{"compound": "4H-SiC", "system": "substitutional tantalum on the silicon site (Ta_Si), lowest-energy configuration for each charge state", "method": "DFT (r2SCAN)", "remark": "not checked against measurements", "transition level above valence band (+1/0) [eV]": 2.15, "pressure coefficient of the transition level's height above the valence band (+1/0) [meV/GPa]": 7, "pressure coefficient of the transition level's depth below the conduction band (+1/0) [meV/GPa]": -5}
{"compound": "amorphous SiO2 with 4.1 OH/nm²", "system": "band of the Si-O stretch of OH bonded to Si (mixed with the motion of the slab's own bonds; 3 modes per cell) at the reacting site before the step O-H* + Si(nPr)(OMe)3 → O-Si(nPr)(OMe)2* + MeOH, cell area 1.5 nm²", "method": "r2SCAN+rVV10", "remark": "such values missed their lab check in r2SCAN+rVV10; one small patch, and a learned potential made the glass; less sure, as it couples to atoms that were held", "harmonic wavenumber (intensity-weighted mean) [cm-1]": 953, "harmonic wavenumber with D in place of H [cm-1]": 945}
{"compound": "single Au atom on freestanding InSe monolayer with one Se vacancy in the top Se layer", "system": "relaxed adsorption geometry, approach from above, periodic sheet of 63 atoms", "method": "r2SCAN+rVV10", "highest filled level relative to the vacuum (on the atom's side) [eV]": -4.73, "lowest empty level relative to the vacuum (on the atom's side) [eV]": -4.28}
{"compound": "reaction Rh(hfac)* + H* → Rh* + Hhfac* on Rh(111)", "system": "Hhfac: hexafluoroacetylacetone (enol), hfac: hexafluoroacetylacetonate", "method": "rev-vdW-DF2", "remark": "the saddle is only one stage's, and another may be higher; DFT didn't follow the whole path", "Rh-O distance in the transition state (breaking bond) [Å]": 2.11, "O-H distance in the transition state (forming bond) [Å]": 1.47, "magnitude of the transition state's imaginary frequency (rigid slab) [cm-1]": 764, "net Bader charge on the adsorbate in the transition state [e]": -0.45, "zero-point correction to the forward barrier [eV]": -0.05}